DFT results

| Compound | Symmetry | System | Functional | Remark | Result |
|---|---|---|---|---|---|
| tetragonal Al1 Zr2 | I4/mcm, #140 | - | mBEEF | - | density of states within about 0.2 eV of the Fermi level 1.060 states/eV per atom |
| cubic Co6 Nb1 Ta1 | Fm3̄m, #225 | - | DFT-HSE06 | - | density of states within about 0.2 eV of the Fermi level 0.362 states/eV per atom; shear modulus (Hill average) 166.9 GPa; Young's modulus (Hill average) 416.4 GPa; elastic constant C11 444.2 GPa; elastic constant C12 190.3 GPa; elastic constant C44 200.4 GPa |
| tetragonal Al1 Ni6 Zr1 | P4/mmm, #123 | - | DFT-r2SCAN | - | density of states within about 0.2 eV of the Fermi level 0.695 states/eV per atom |
| Au5Al3 | Cmmm | - | WC | - | density of states within about 0.2 eV of the Fermi level 0.236 states/eV per atom |
| V8Rh | I4/mmm | +2.4% uniaxial strain along [001] | HSEsol | - | density of states within about 0.2 eV of the Fermi level 0.727 states/eV per atom; energy relative to the unstrained cell 6.273 meV/atom; uniaxial stress, positive in tension 6.872 GPa |
| trigonal Ag1 Ga2 Pt2 | P3̄m1, #164 | fixed Pt₂ZnGa₂ cell | WC | - | density of states within about 0.2 eV of the Fermi level 0.320 states/eV per atom |
| Y3AlN | Pm-3m | +0.8% biaxial strain in the (111) plane | DFT-PBEsol | - | density of states within about 0.2 eV of the Fermi level 0.388 states/eV per atom; Drude plasma energy (mean over directions) 3.191 eV; Drude plasma energy (in the basal plane) 3.188 eV; Drude plasma energy (along c) 3.197 eV; resistivity times mean free path, ρλ (mean over directions) 22.39 10⁻¹⁶ Ω m²; resistivity times mean free path, ρλ (in the basal plane) 22.36 10⁻¹⁶ Ω m² |
| cubic F6 Nb1 Zr1 | Fm3̄m, #225 | - | WC | doubtful: a missing or small moment may come from starting with too little spin, or none | density of states within about 0.2 eV of the Fermi level 1.050 states/eV per atom |
| rhombohedral C3 Ti4 | R3m, #160 | - | DFT-r2SCAN | - | density of states within about 0.2 eV of the Fermi level 0.574 states/eV per atom |
| rhombohedral Ge1 Si2 Sn2 | R3̄m, #166 | +1.6% isotropic strain within the (0001) plane | r2SCAN+SOC | - | density of states within about 0.2 eV of the Fermi level 0.074 states/eV per atom; energy relative to the unstrained cell 5.167 meV/atom; mean in-plane stress, positive in tension 2.008 GPa |
| rhombohedral Al4 Pt1 | R3̄m, #166 | - | WC | - | density of states within about 0.2 eV of the Fermi level 0.389 states/eV per atom |
| tetragonal Pd3 V2 | I4/mmm, #139 | - | r2SCAN+rVV10 | - | density of states within about 0.2 eV of the Fermi level 0.964 states/eV per atom |
| orthorhombic Ag1 Al3 Ti2 | Cmmm, #65 | -1.5% isotropic strain within the (010) plane | DFT-r2SCAN | - | density of states within about 0.2 eV of the Fermi level 0.445 states/eV per atom; energy relative to the unstrained cell 5.000 meV/atom; mean in-plane stress, positive in tension -3.465 GPa |
| orthorhombic dicobalt nitride | Pnnm, #58 | +5.4% [010]/[100] shear strain | DFT-r2SCAN | - | density of states within about 0.2 eV of the Fermi level 0.792 states/eV per atom; energy relative to the unstrained cell 12.34 meV/atom; shear stress 8.256 GPa |
| delafossite PdCoO2 | R-3m | +2.4% biaxial strain in the (0001) plane, other dimensions held | vdW-DF2 | - | density of states within about 0.2 eV of the Fermi level 0.276 states/eV per atom; mean Fermi velocity 3.337 10⁵ m/s; energy relative to the unstrained cell 13.80 meV/atom; mean in-plane stress, positive in tension 7.766 GPa |
| tetragonal Mo1 Ru1 W1 | P4/nmm, #129 | - | DFT-HSE06 | - | density of states within about 0.2 eV of the Fermi level 0.444 states/eV per atom |